DFT (r2SCAN) run on ZnAuYLa (No. 216) finished: volume = 25 Å³/atom
PET-MAD-S 1.6 (machine-learned potential) run on CaZnIn5 (P4/mmm) finished: volume = 25 Å³/atom
AM05 run on bismuth oxysulfide (No. 58), at 16 gigapascals finished: volume = 15 Å³/atom
r2SCAN+D3(BJ) run on In3AlO4Cl4 (No. 42) finished: energy of formation = -1.9 eV/atom
DFT (r2SCAN) run on AlAgTi6 (No. 187) (remark: doubtful) finished: resistivity from phonons at 300 K (in the basal plane) = 172.2 μΩ cm, resistivity from phonons at 300 K (along c) = 197.5 μΩ cm, electron-phonon coupling constant λ = 0.890, electrons' mean free path at 300 K = 0.970 nm
rev-vdW-DF2 run on Pb2SiGe3 (No. 44) finished: density of states within about 0.2 eV of the Fermi level = 0.230 states/eV per atom
PET-OMat-S (machine-learned potential) run on ScNiAl (P63/mmc) finished: bulk modulus = 101 GPa
BEEF-vdW run on HfSiO4 (I41/amd) finished: calculated band gap = 5.4 eV; vs expt.: HfSiO4 (amorphous): band gap = 6.0 eV